DFT results

When MgZn4O5 [I-4m2] is calculated with r2SCAN+rVV10, the formation energy is -1.90 eV/atom.

We ran DFT (r2SCAN) on trigonal V6C5 [P3112] and found that its formation energy is -0.66 eV/atom.

We ran r2SCAN+rVV10 on Y4TaN5 [I4] and found that its formation energy is -1.85 eV/atom.

When Mg2TeO5 [Cmcm] is calculated with hybrid DFT (HSE06), the formation energy is -1.94 eV/atom.

We ran r2SCAN+rVV10 on orthorhombic Cs2WSe4 [Pnma] and found that its formation energy is -1.04 eV/atom.

When SnSb2Te3 [P3m1] is calculated with DFT (r2SCAN), the formation energy is -0.15 eV/atom.

We ran DFT (r2SCAN) on hexagonal ThNi2Al3 [P6/mmm] and found that its formation energy is -0.67 eV/atom.

When orthorhombic plutonium monosilicide (PuSi) [Pnma] is calculated with DFT (r2SCAN), the formation energy is -0.68 eV/atom.

We ran r2SCAN+rVV10 on hexagonal Sc2SbTe [P63/mmc] and found that its formation energy is -1.29 eV/atom.

When Ti8Sn4ON3 [P-3m1] is calculated with DFT (r2SCAN), the formation energy is -1.22 eV/atom.

When Mg16Sn16As15P16N [C2] is calculated with HSEsol, the formation energy is -0.36 eV/atom.

When 1T-Nb2CS2 [P-3m1] is calculated with vdW-DF3-opt2, the formation energy is -1.00 eV/atom.

When monoclinic AgTa2Te4 [C2/m] is calculated with hybrid DFT (HSE06), the formation energy is -0.38 eV/atom.

We ran DFT (r2SCAN) on orthorhombic BaAg3F6 [Cmmm] and found that its formation energy is -2.08 eV/atom.

We ran r2SCAN+rVV10 on monoclinic Ba2NbN3 [C2/c] and found that its formation energy is -1.31 eV/atom.

When Ni4Cu3 [I4/mmm] is calculated with DFT (r2SCAN), the formation energy is 0.04 eV/atom.

We ran DFT (r2SCAN) on orthorhombic Si2BP [Pna21] and found that its formation energy is -0.20 eV/atom.

When cubic La2Rh6P [Fm-3m] is calculated with DFT (r2SCAN), the formation energy is -0.79 eV/atom.

We ran r2SCAN+rVV10 on trigonal Y2TeS2 [P-3m1] (non-spin-polarized) and found that its formation energy is -2.16 eV/atom.

We ran hybrid DFT (HSE06) on Ti(CO3)2 [P21/c] and found that its formation energy is -1.92 eV/atom.

When monoclinic bismuth scandate is calculated with r2SCAN+rVV10, the formation energy is -2.61 eV/atom.

When cubic Y27SnN26 [Fm-3m] is calculated with r2SCANh, the formation energy is -1.80 eV/atom.

When orthorhombic ZnBe2S3 [Fdd2] is calculated with r2SCAN+rVV10, the formation energy is -1.13 eV/atom.

When cubic Ti6PtSb [Pm-3] (non-spin-polarized) is calculated with DFT (r2SCAN), the formation energy is -0.56 eV/atom.